{"formula": "InGaSSe", "sg": "R3m", "xc": "PBEsol+D3(BJ)", "computed largest gap near E_F [eV]": 0.550, "computed E_gap (HOMO-LUMO) [eV]": 0.550}
{"formula": "SrPb2Ti3O9", "sg": "Pm, no. 6", "xc": "evGW0@r2SCAN", "computed largest gap near E_F [eV]": 4.333, "computed E_gap (HOMO-LUMO) [eV]": 4.333}
{"formula": "WReS3Se", "sg": "Cm", "case": "sheet, 3 layers", "xc": "r2SCAN+D3(BJ)", "remark": "doubtful", "E_vac − E_F [eV]": 4.10}
{"formula": "La6Ru6Zn2Cd", "sg": "Immm", "xc": "GGA-PBEsol", "formation energy [eV atom⁻¹]": -0.18}
{"formula": "CaCu2Zn2", "sg": "I4/mmm, no. 139", "case": "Zn-site Ag, 1 in every 10 substituted", "xc": "GGA-PBEsol", "DOS within ~0.4 eV of E_F [states/eV per atom]": 0.434}
{"formula": "Y5Pd4In", "sg": "P4/mmm, no. 123", "case": "Y-site Sr (14-fold site), 1 in every 20 substituted", "xc": "GGA-PBEsol", "DOS within ~0.4 eV of E_F [states/eV per atom]": 0.648}
{"formula": "MgZnTe2", "sg": "Pnma", "xc": "N12-SX", "computed band gap E_g [eV]": 2.61}
{"formula": "Li2TlAsI6", "sg": "R-3, no. 148", "xc": "GGA-PBEsol", "computed lowest direct band-gap energy E_dir [eV]": 1.892}